r2SCAN meta-GGA run on wurtzite cadmium sulphide, Mg-on-Cd substitution, substituted fraction x = 1/18 finished: substitution energy = -1.68 eV
MACE-MPA-0 (machine-learned potential) run on Sr2ZrTiO6 (space group I4/m, no. 87), La-on-Sr substitution, substituted fraction x = 1/6 finished: substitution energy = -1.02 eV
DFT (PBE) run on ordered Sn1.5Ge1.5N4 (space group Imm2, no. 44), Sb-on-Ge substitution (4-fold site), substituted fraction x = 1/6 (remark: doubtful: it includes the strain energy of another functional's geometry) finished: substitution energy = 1.19 eV
DFT (PBE) run on Zr2CN (space group R-3m, no. 166), Se-on-N substitution, substituted fraction x = 1/7 (remark: doubtful: it includes the strain energy of another functional's geometry) finished: substitution energy = 3.27 eV
DFT (PBE) run on Sc2In2GaN5 (space group R3m, no. 160), C-on-N substitution (next to 3 In and 3 Sc), substituted fraction x = 1/20 (remark: doubtful: it includes the strain energy of another functional's geometry) finished: substitution energy = 3.30 eV
DFT (PBEsol) run on cubic calcium fluoride, Se-on-F substitution, substituted fraction x = 1/16 (remark: doubtful: the cells may differ in a second way, such as a distortion that only some of them made, so their differences needn't come from the stated change) finished: substitution energy = 8.38 eV
rev-vdW-DF2 run on ordered PtS0.75Se1.25 (space group P3m1, no. 156), Sb-on-Pt substitution (site 4 of 4), substituted fraction x = 1/12 finished: substitution energy = 0.75 eV
PW91 run on Mg2Zn3S5 (space group R3m), Sb substituting for Mg (site 2 of 2), 1 in 8 (remark: doubtful: it includes the strain energy of another functional's geometry) finished: substitution energy = 4.76 eV
MACE-MPA-0 (machine-learned potential) run on CdZn2S2Se (space group Imm2), Br substituting for Se, 1 in 5 finished: substitution energy = 0.07 eV
DFT (PBE) run on Ta2Si (space group Fm-3m), B substituting for Si, 1 in 8 finished: substitution energy = -0.02 eV
DFT (PBE) run on VCo2Si6 (space group P-3m1, no. 164), As-on-Si substitution (next to 1 Co, 3 Si and 3 V), substituted fraction x = 1/24 finished: substitution energy = 0.35 eV
DFT-LDA run on Sn3SiGe4 (space group P-43m), Al substituting for Sn, 1 in 12 (remark: doubtful: it includes the strain energy of another functional's geometry) finished: substitution energy = 0.02 eV